DFT results

hcp Ru Σ7 (21-30)[0001] symmetrical tilt grain boundary with Ar impurity, one solute per 0.61 nm² of GB, occupying the Ru site that is most compressed by r2SCAN (remark: this method missed its lab check) → impurity segregation energy with respect to the substitutional position in bulk Ru (negative = attractive) -1.96 eV